Calculated properties

the gas-phase ion-pair formation e⁻ + Mg(OH)(OiPr) → Mg(OiPr)⁺ (rearranged) + OH⁻ + e⁻; B2GP-PLYP-D3(BJ)//ωB97X-D3(BJ) (remark: not checked against measurements); thermodynamic energy threshold E_thr at 0 K 10.01 eV
gas-phase dissociative ionization e⁻ + MoCp2(NH2) → MoCp(NH2) + Cp⁺ + 2 e⁻; PBE0-D3(BJ)//ωB97X-D3(BJ) (remark: not checked against measurements); thermodynamic energy threshold E_thr at 0 K 11.63 eV
the gas-phase dissociative ionization e⁻ + SiOCl(OH) → SiOCl⁺ + OH + 2 e⁻; r2SCAN-D4//ωB97X-D3(BJ) (remark: not checked against measurements); thermodynamic energy threshold E_thr at 0 K 14.45 eV
the gas-phase ion-pair formation e⁻ + Rh(allyl)(CO) → Rh(CO)⁻ + allyl⁺ + e⁻; r2SCAN-D4//ωB97X-D3(BJ) (remark: not checked against measurements); thermodynamic energy threshold E_thr at 0 K 9.81 eV
the gas-phase dissociative electron attachment e⁻ + Mg(NH2)(OtBu) → Mg(NH2) + OtBu⁻; r2SCAN-D4//ωB97X-D3(BJ) (remark: not checked against measurements); thermodynamic energy threshold E_thr at 0 K 2.22 eV
non-resonant production of the Mo⁺/F⁻ ion pair by electron impact on gaseous MoF; PBE0-D3(BJ)//ωB97X-D3(BJ) (remark: not checked against measurements); thermodynamic energy threshold E_thr at 0 K 8.64 eV
gas-phase electron-impact dissociative ionization e + SiBr₂I → SiBrI⁺ + Br + 2e; B2GP-PLYP-D3(BJ)//ωB97X-D3(BJ) (remark: not checked against measurements); thermodynamic energy threshold E_thr at 0 K 11.10 eV
the gas-phase dissociative electron attachment e⁻ + MnO2Cl → MnOCl⁻ + O; r2SCAN-D4//ωB97X-D3(BJ) (remark: not checked against measurements; a ground state's spin is unsure); thermodynamic energy threshold E_thr at 0 K 1.98 eV